According to a collision-limit estimate on PBE0-D3(BJ), the gas-phase reaction WMeF5 → WF5 + Me (remark: not checked against measurements) has a log10 of an upper bound on the high-pressure rate constant in s⁻¹ at 200 °C of -3.0, a log10 of an upper bound on the high-pressure rate constant in s⁻¹ at 300 °C of 0.7 and a log10 of an upper bound on the high-pressure rate constant in s⁻¹ at 400 °C of 3.3.
According to a collision-limit estimate on ωB97M-V//PBE0-D3(BJ), the gas-phase reaction W(NH2)5 → W(NH2)4 + NH2 (remark: not checked against measurements; a ground state's spin is unsure) has a log10 of an upper bound on the high-pressure rate constant in s⁻¹ at 200 °C of -19.0, a log10 of an upper bound on the high-pressure rate constant in s⁻¹ at 300 °C of -12.7 and a log10 of an upper bound on the high-pressure rate constant in s⁻¹ at 400 °C of -8.3.
At the a collision-limit estimate on r2SCAN-D4//PBE0-D3(BJ) level, the gas-phase reaction AsMe2Cl → AsMe2 + Cl (remark: not checked against measurements) shows a log10 of an upper bound on the high-pressure rate constant in s⁻¹ at 200 °C of -20.3, a log10 of an upper bound on the high-pressure rate constant in s⁻¹ at 300 °C of -13.9 and a log10 of an upper bound on the high-pressure rate constant in s⁻¹ at 400 °C of -9.4.
At the a collision-limit estimate on r2SCAN-D4//PBE0-D3(BJ) level, the gas-phase reaction ZrBr3 → ZrBr2 + Br (remark: not checked against measurements; a ground state's spin is unsure) shows a log10 of an upper bound on the high-pressure rate constant in s⁻¹ at 200 °C of -32.2, a log10 of an upper bound on the high-pressure rate constant in s⁻¹ at 300 °C of -23.6 and a log10 of an upper bound on the high-pressure rate constant in s⁻¹ at 400 °C of -17.6.
At the a collision-limit estimate on PBE0-D3(BJ) level, the gas-phase reaction SiHF3 → SiF3 + H (remark: not checked against measurements) shows a log10 of an upper bound on the high-pressure rate constant in s⁻¹ at 200 °C of -27.0, a log10 of an upper bound on the high-pressure rate constant in s⁻¹ at 300 °C of -19.4 and a log10 of an upper bound on the high-pressure rate constant in s⁻¹ at 400 °C of -14.0.
According to a collision-limit estimate on PBE0-D3(BJ), the gas-phase reaction Ru(CO)4(PF3) → Ru(CO)4 + PF3 (remark: not checked against measurements) has a log10 of an upper bound on the high-pressure rate constant in s⁻¹ at 200 °C of 2.1, a log10 of an upper bound on the high-pressure rate constant in s⁻¹ at 300 °C of 5.0 and a log10 of an upper bound on the high-pressure rate constant in s⁻¹ at 400 °C of 7.0.
At the a collision-limit estimate on r2SCAN-D4//PBE0-D3(BJ) level, the gas-phase reaction SnMe3(iBu) → SnMe3 + iBu (remark: not checked against measurements) shows a log10 of an upper bound on the high-pressure rate constant in s⁻¹ at 200 °C of -7.9, a log10 of an upper bound on the high-pressure rate constant in s⁻¹ at 300 °C of -3.0 and a log10 of an upper bound on the high-pressure rate constant in s⁻¹ at 400 °C of 0.4.
At the a collision-limit estimate on PBE0-D3(BJ) level, the gas-phase reaction YI2 → YI + I (remark: not checked against measurements) shows a log10 of an upper bound on the high-pressure rate constant in s⁻¹ at 200 °C of -24.6, a log10 of an upper bound on the high-pressure rate constant in s⁻¹ at 300 °C of -17.7 and a log10 of an upper bound on the high-pressure rate constant in s⁻¹ at 400 °C of -12.9.
At the a collision-limit estimate on CCSD(T)//PBE0-D3(BJ) level, the gas-phase reaction TiCpF3 → TiCpF2 + F (remark: not checked against measurements) shows a log10 of an upper bound on the high-pressure rate constant in s⁻¹ at 200 °C of -38.4, a log10 of an upper bound on the high-pressure rate constant in s⁻¹ at 300 °C of -28.5 and a log10 of an upper bound on the high-pressure rate constant in s⁻¹ at 400 °C of -21.5.
According to a collision-limit estimate on PBE0-D3(BJ), the gas-phase reaction Sc(OiPr)3 → Sc(OiPr)2 + OiPr (remark: not checked against measurements) has a log10 of an upper bound on the high-pressure rate constant in s⁻¹ at 200 °C of -31.9, a log10 of an upper bound on the high-pressure rate constant in s⁻¹ at 300 °C of -23.0 and a log10 of an upper bound on the high-pressure rate constant in s⁻¹ at 400 °C of -16.8.
According to a collision-limit estimate on ωB97M-V//PBE0-D3(BJ), the gas-phase reaction Rh(C5Me5)(cod) → Rh(cod) + C5Me5 (cod: 1,5-cyclooctadiene) (remark: not checked against measurements) has a log10 of an upper bound on the high-pressure rate constant in s⁻¹ at 200 °C of -20.8, a log10 of an upper bound on the high-pressure rate constant in s⁻¹ at 300 °C of -13.4 and a log10 of an upper bound on the high-pressure rate constant in s⁻¹ at 400 °C of -8.2.
According to a collision-limit estimate on r2SCAN-D4//PBE0-D3(BJ), the gas-phase reaction YCp3(thf) → YCp3 + THF (thf: tetrahydrofuran) (remark: not checked against measurements) has a log10 of an upper bound on the high-pressure rate constant in s⁻¹ at 200 °C of 11.8 and a log10 of an upper bound on the high-pressure rate constant in s⁻¹ at 300 °C of 12.9.
At the a collision-limit estimate on r2SCAN-D4//PBE0-D3(BJ) level, the gas-phase reaction ZrCl3Br → ZrCl3 + Br (remark: not checked against measurements) shows a log10 of an upper bound on the high-pressure rate constant in s⁻¹ at 200 °C of -29.1, a log10 of an upper bound on the high-pressure rate constant in s⁻¹ at 300 °C of -21.1 and a log10 of an upper bound on the high-pressure rate constant in s⁻¹ at 400 °C of -15.6.
At the a collision-limit estimate on ωB97M-V//PBE0-D3(BJ) level, the gas-phase reaction WCl5(OiPr) → WCl4(OiPr) + Cl (remark: not checked against measurements) shows a log10 of an upper bound on the high-pressure rate constant in s⁻¹ at 200 °C of -4.8, a log10 of an upper bound on the high-pressure rate constant in s⁻¹ at 300 °C of -1.0 and a log10 of an upper bound on the high-pressure rate constant in s⁻¹ at 400 °C of 1.6.
According to a collision-limit estimate on r2SCAN-D4//PBE0-D3(BJ), the gas-phase reaction GaH2(NEtMe) → GaH(NEtMe) + H (remark: not checked against measurements) has a log10 of an upper bound on the high-pressure rate constant in s⁻¹ at 200 °C of -20.0, a log10 of an upper bound on the high-pressure rate constant in s⁻¹ at 300 °C of -13.6 and a log10 of an upper bound on the high-pressure rate constant in s⁻¹ at 400 °C of -9.1.
At the a collision-limit estimate on CCSD(T)//PBE0-D3(BJ) level, the gas-phase reaction BiPhCl2 → BiCl2 + Ph (remark: not checked against measurements) shows a log10 of an upper bound on the high-pressure rate constant in s⁻¹ at 200 °C of -8.6, a log10 of an upper bound on the high-pressure rate constant in s⁻¹ at 300 °C of -3.8 and a log10 of an upper bound on the high-pressure rate constant in s⁻¹ at 400 °C of -0.4.